DFT results

crystal	space group	method	remark	result
CdSnSSe	P-6m2	PBEsol+U	-	Hill-averaged shear modulus GH 18.95 GPa; Young's modulus E in the Hill approximation 51.90 GPa; elastic constant C11 86.20 GPa; elastic constant C12 49.76 GPa; elastic constant C13 52.02 GPa; elastic constant C33 126.0 GPa
InAl3AsBi3	R3m	DFT-PBEsol	-	atomic volume 30.9 Å³ per atom
MnPd2Pb	Fm-3m	DFT (LDA)	-	formation energy per atom -0.01 eV atom⁻¹
ordered Si2.5Ge0.5P4	Cc, No. 9	DFT-r2SCAN	doubtful	static dielectric constant ε0 14.6
SrCuIn3	I4mm	MS-PBEl	-	density of electronic states g(E) within roughly 0.2 eV on either side of the Fermi level 0.366 states/eV per atom
Cu2GaGe3	P-4m2, No. 115	MACE-MPA-0 (machine-learned potential)	-	formation energy per atom 0.07 eV atom⁻¹
Li2CaGeSe2S2	Fmm2	PET-OMAD-S (machine-learned potential)	-	Hill-averaged shear modulus GH 18.92 GPa; Young's modulus E in the Hill approximation 48.28 GPa; Poisson's ratio (Hill) 0.276; aggregate compressional wave velocity VP 4.162 km s⁻¹; polycrystalline shear wave velocity 2.316 km s⁻¹; Debye characteristic temperature from elastic data 280.5 K
double perovskite Sr2AlNbO6	-	PBE0	-	theoretical Eg^dir 5.244 eV
YScCu2O2Te2	P4mm	DFT-PBEsol	-	theoretical bandgap energy 0.51 eV
PdPt5Cu2	I4/mmm, No. 139	DFT-r2SCAN	-	formation energy per atom -0.09 eV atom⁻¹
Pt3GeSe4Te4	Cm, No. 8	r²SCAN-L	doubtful: it includes the strain energy of another functional's geometry	mixing enthalpy with respect to P21/m PtSeTe and P21/m GeSeTe -2.202 meV/atom
Sc3Ir2Cu	Cmmm, No. 65	DFT-HSE06	-	density of electronic states g(E) within roughly 0.2 eV on either side of the Fermi level 0.436 states/eV per atom